Simulation summary

We ran r2SCAN on MoZn₅ (space group P6̄2m) and found that its compression modulus is 123 GPa.